Calculations on the reaction CNH* → NH* + C* on Al/Rh-terminated RhAl(110) with optB88-vdW//rev-vdW-DF2 (remark: not checked against measurements) yield a reaction energy (each species adsorbed separately) of 0.65 eV.